Simulation summary

2H-Se2W, As atom occupying a W lattice site (As_W), in the growth that favours it most / r2SCAN+rVV10 with HSE06 band edges (remark: further charges may be stable) / defect formation energy E^f for a mid-gap Fermi level 2.65 eV
As3CuSn2 (space group Cc) / r2SCAN+rVV10 / heat of formation -0.09 eV per atom
W0.25Rh0.75O2 (space group P4_2/mnm), random substitutional alloy / r2SCAN+U / volume 10.7 A^3/atom
Al2O3 (space group C2/m), S migration by the vacancy mechanism, θ-phase, on O's site, paired with a vacancy of O, charge +2 / HSE / migration barrier E_m in the [0 1 0] direction 2.29 eV / max. E_TS over solute jumps 1.40 eV
SSeZn2 (space group P-4m2), F atom occupying a Se lattice site (F_Se), in the growth that favours it most / r2SCAN with HSE06 band edges / formation energy at the VBM for charge state +1 -0.46 eV / formation energy at the VBM for charge state -1 3.55 eV
K2CuP4O12 (space group Cc), (010) surface, ending in 2 O over 2 P / r²SCAN / magnetization integrated within the sphere around each topmost Cu atom 0.65 μB
InO3Sc (space group R-3), (0001)-oriented surface, top layer In, then 3 O / r²SCAN / change in distance of the outermost In atoms from the slab midplane on relaxation -0.70 angstrom
baddeleyite-type HfO2, Lu–Li defect pair (Lu_Hf–Li_i) / HSE (remark: some electrons of Lu_Hf–Li_i(-1) may be the host's own) / binding energy of the complex (positive if bound) for (Lu_Hf-Li_i)[-] formed from Lu_Hf[-] + Li_i[0] 0.15 eV